* ordered InSe0.75S0.25 in Cm, two-dimensional crystal, 2-layer: r2SCAN+D3(BJ) (remark: doubtful) electron affinity χ 4.37 eV
* In4O3Te3 in Cm, (010) surface, 4.2 Å slab: LDA electron affinity χ 4.18 eV
* HgPBr in Cm, two-dimensional crystal, 3-layer: LDA (remark: doubtful) electron affinity χ 3.66 eV
* SnGeBi4Se8, two-dimensional crystal: HSE03 (remark: doubtful) electron affinity χ 5.75 eV
* rubidium hexafluorostannate (Rb2SnF6) in P-3m1, (10-10) surface, 16.1 Å slab: PBE electron affinity χ 2.09 eV
* SiC3 in R3m, (11-20) surface, 4.2 Å slab: PBE+rVV10L electron affinity χ 4.19 eV
* rhombohedral bismuth selenide in R-3m, two-dimensional crystal, 2-layer: PBE+D3(BJ) electron affinity χ 5.07 eV
* ordered SnS0.5Se0.5 in P21/m, two-dimensional crystal, thickness 1 layer: HSE06@PBE electron affinity χ 3.13 eV
* MoSSe, N substituting for S in a sheet, under +1% of biaxial strain in its plane, 1 in 12: PBEsol (remark: doubtful) electron affinity χ 4.84 eV
* scandium cadmium indium oxide (ScCdInO4) in R3m, (11-20) surface, 5.1 Å slab: LDA electron affinity χ 4.24 eV
* MgCd2Zn3O6, (10-10) film, about 10 Å thick ({11-20} on the underlying hexagonal axes), with Cu for the outermost Cd: PBE electron affinity χ 5.43 eV
* rutile GeO2 in P42/mnm, (100) surface, 8.9 Å film: HSE03 electron affinity χ 5.86 eV
* Mg3SSeTe in Imm2, (100) surface, 10.7 Å film: PBE+D3(BJ) electron affinity χ 3.19 eV
* Ga3Al2As4Sb in R3m, (11-20) surface, 8.2 Å slab: PBEsol electron affinity χ 4.16 eV
* carbon (C), silicon on a lattice site in a sheet, 5.56% Si doping: PBE (remark: doubtful) electron affinity χ 4.01 eV
* Sb2SeTe2 in R3m, two-dimensional crystal, thickness 1 layer: HSE06@PBE (remark: doubtful) electron affinity χ 4.34 eV
* Ga3As2Sb in P3m1, (11-20) surface, 4.1 Å slab: HSE06 electron affinity χ 3.50 eV
* perovskite yttrium chromite, (100) surface, 11.2 Å slab: r2SCAN (remark: not the ground state) electron affinity χ 3.40 eV
* InGaSe2 in P63mc, sheet, 1 layer: optB86b-vdW (remark: doubtful) electron affinity χ 4.42 eV
* SnPt2S3Se3, neutral selenium vacancy (site 3 of 3) in a sheet, 27 atoms/cell: PBE (remark: doubtful) electron affinity χ 4.91 eV
* GeSi2 in C2/c, (001) surface, 12.9 Å film with H-terminated surfaces: PBE electron affinity χ 3.76 eV
* In2GaP3 in P3m1, (11-20) surface, 8.1 Å film: LDA electron affinity χ 4.25 eV
* InGaNAs in R3m, (11-20) surface, 5.4 Å slab: PBEsol electron affinity χ 4.46 eV
* aluminum chloride (AlCl3), two-dimensional crystal: HSE06+D3(BJ) electron affinity χ 1.97 eV